Calculated properties

CsKTeCl$_{6}$ in F-43m, biaxial ε$_{∥}$ = +4.5%, (111) plane | vdW-DF-C09 | cell volume per atom: 29.5 Å³ per atom